Computed values

## amorphous SiO2 with 1.4 free OH per nm², etch step (*O)SiF3 + HF(g) → *OH + SiF4(g) (HF breaking the last Si-O back bond; once the site has reacted with 2 HF), at the Si that starts bonded to F at 1.56, F at 1.57, F at 1.58 and O at 1.59 Å, whose 1.59 Å bond breaks, 1.45 nm² cell
r²SCAN+rVV10 results
remark: one patch of a glass that a learned potential made; one site of one small amorphous model; the surface is metastable, as it has a lower form; charges from the smooth valence density
Bader charge Q_B (reacting O, TS): -1.56 e
Bader charge Q_B (reacting Si, TS): 3.30 e
Bader charge Q_B (reacting F, TS): -0.78 e
Bader charge Q_B (reacting H, TS): 0.70 e